formula; space group; system; theory; remark; result
Ni7Ti6; R-3m; -; MEAM (force field); -; lowest ω_opt(Γ) (< 0 if imaginary) 83.15 1/cm
PbTiO3; C2/m; (010) surface, 3.8 Å film; HSE06; -; surface energy σ 0.31 J/m²
V2Mo2Al3; R-3m; neutral V vacancy, 28-atom cell, from the pure elements; TM; doubtful: it includes the strain energy of another functional's geometry; formation enthalpy 2.21 eV
SrGaTaO5; C2/c; -; PBEsol; -; conduction-band effective mass 0.66 mₑ
MgSeO4; I-4; -; r²SCAN; -; "theoretical maximum gap around the Fermi energy 5.020 eV; theoretical energy separation between the highest filled and lowest empty states 5.020 eV"
Mg2GaPN4; Pmn21; -; PET-OMAD-S+D3(BJ) (machine-learned potential); -; formation energy per atom -1.00 eV per atom
Pd2MnO6; P-31m; 2D sheet, 1-layer-thick film; HSE12; -; EA 5.92 eV
MnTiS4; P2/m; 2D sheet, 2 monolayers; r²SCAN+rVV10; -; "average nearest-neighbor distance 2.360 angstrom; height difference Δz between the highest and lowest atoms 8.700 angstrom; average interlayer distance d 5.900 angstrom"
HfCa6O8; Fm-3m; -; r²SCAN; -; "theoretical density 4.174 g cm⁻³; average nearest-neighbor distance 2.250 angstrom; lattice parameter along the a axis 9.547 angstrom; mean bond length at the Ca site for 6-fold coordination 2.399 angstrom"
Ni3Mn2Si; P63/mmc; Ge-for-Si substitution, on 1 of 6 sublattice sites; PBEsol; -; "lattice parameter along the a axis 4.705 angstrom; lattice constant c 7.290 angstrom; mean dopant-site bond length (CN = 6) 2.337 angstrom; ΔV_atom/V_atom 0.753 %"
NiCaAsN; P4/nmm; -; HSE06; -; theoretical energy gap 0.00 eV
Ti3Mo5; Im-3m; -; LDA; -; theoretical energy gap 0.00 eV
BaFeSi3; I4mm; -; PBEsol; -; "density of states N(E) averaged over approximately E_F ± 0.2 eV 0.808 states/eV per atom; G_Hill 41.52 GPa; E_VRH 108.9 GPa; elastic stiffness constant C11 129.7 GPa; elastic stiffness constant C12 73.13 GPa; elastic stiffness constant C13 76.03 GPa"
FeW3; Fm-3m; -; PBEsol; -; magnetization M 0.48 μ_B/atom
InPt8(100) surface; I4/mmm; thickness t = 12.6 Å; HSE06; -; theoretical energy gap 0.00 eV
NaBC; P63/mmc; -; HISS; -; theoretical E_g (direct) 2.350 eV
ZnRuLa(10-10) surface; P-62m; thickness t = 18.0 Å; r²SCAN; -; surface energy σ 1.06 J/m²
palmierite-type V2Sr3O8; -; -; r²SCAN; -; conduction-band effective mass 2.21 mₑ
Cd6SSe5(10-10) surface; P31m; thickness t = 6.4 Å; Stillinger-Weber (force field); -; surface energy σ 0.79 J/m²
PdYMg2(001) surface; Cmcm; thickness t = 16.5 Å; PBEsol; -; work function Φ 3.28 eV
WScMg2O6; R3; -; r²SCAN+D3(BJ)-ATM+SOC; -; density of states N(E) averaged over approximately E_F ± 0.4 eV 0.480 states/eV per atom
Cu2Ni3Ir; P-3m1; -; LDA; -; "density of states N(E) averaged over approximately E_F ± 0.4 eV 1.314 states/eV per atom; spin polarisation near the Fermi level -8.67 %"
Al2Ni2Se5; P-3m1; 2D sheet, 2 monolayers; r²SCAN; "not the ground state; doubtful"; density of states N(E) averaged over approximately E_F ± 0.2 eV 0.384 states/eV per atom
Pt3Ti2(010) surface; Cmcm; thickness t = 9.5 Å; r²SCAN; -; theoretical energy gap 0.00 eV